Calculations on orthorhombic ordered Ti₂HfIr₂CoAl₀.₅Ga₁.₅ in Fmm2 with HSE06 (remark: doubtful: it relaxed to a cell whose proportions differ from the given one's by over 8%) yield an atomic volume of 14.7 Å^3/atom.
Calculations on an orthorhombic B₄Nb₂Sc(010) slab in Immm (thickness t = 5.0 Å) with r²SCAN+rVV10 yield a surface energy per unit area of 4.11 J m⁻².
With HSE12s, we obtain for a monoclinic AsBi₃Se₃(010) slab in P2₁/m (thickness t = 10.5 Å) an ionization potential of 5.02 eV.
With PBEsol, we obtain for a (10-10) film of TiV2 (about 13 Å thick, with Ta for the outermost V) an electron work function of 4.05 eV.
Calculations on a tetragonal Al₃MoRu₄(100) slab in I4/mmm (thickness t = 4.2 Å) with r²SCAN yield a computed band gap of 0.00 eV.
Calculations on a neutral gallium antisite on the nickel site in orthorhombic AgF₈GaNi₂ in Cmmm (24-site supercell, all Δμ = 0 relative to the elemental phases) with HSE06 (remark: doubtful: it includes the strain energy of another functional's geometry) yield an energy of formation of 1.58 eV.
With r²SCAN, we obtain for a substitutional aluminum impurity at the cobalt site in rhombohedral AuCoSn₆ in R-3 (1 in every 4 substituted) (remark: doubtful) a substitutional energy of 0.35 eV.
With r²SCAN, we obtain for a hexagonal AgAlCo₂(11-20) slab in P-6m2 (thickness t = 5.3 Å) a computed band gap of 0.00 eV.
With PBEsol+DMFT, we obtain for orthorhombic FeIn₈Y₂ in Cmmm (remark: not the ground state) a largest screened d-shell local moment in the paramagnetic phase of 0.832 Bohr magnetons and a largest instantaneous d-shell magnetic moment of 1.911 Bohr magnetons.
With EAM (force field), we obtain for the (010) surface of Pd3Au4Cu in C2/m (8.0 Å film) a surface energy per unit area of 1.32 J m⁻².
With PBEsol, we obtain for a tetragonal Br₂Cs(110) slab in I4/mmm (thickness t = 6.9 Å) a surface energy per unit area of 0.07 J m⁻².
With AM05, we obtain for orthorhombic C₂Mn₄PtV in Immm (remark: doubtful: it includes the strain energy of another functional's geometry) an E_f of -0.27 eV per atom.
With BEEF-vdW, we obtain for CoPtCu4 in P-3m1 a magnetization M of 0.25 μB/atom.
Calculations on L21 Co₂FeSi with PBEsol+DMFT yield a largest screened d-shell local moment in the paramagnetic phase of 2.516 Bohr magnetons and a largest instantaneous d-shell magnetic moment of 2.722 Bohr magnetons.
With SevenNet-l3i5 (machine-learned potential), we obtain for trigonal BaFe₂O₉PbSr₂ in P-3m1 (remark: doubtful: the cell and its end members may not have kept one structure) a mixing energy relative to Ba₃Fe₂PbO₉ and Sr₃Fe₂PbO₉ in the P-3m1 structure of 8.904 meV/atom.
With PBEsol, we obtain for a neutral tellurium antisite on the yttrium site (next to 3 Ge and 3 Te) in rhombohedral GaGe₃Te₄Y₈ in R-3m (32-atom supercell) a DOS within ~0.4 eV of EF of 0.406 states/eV per atom.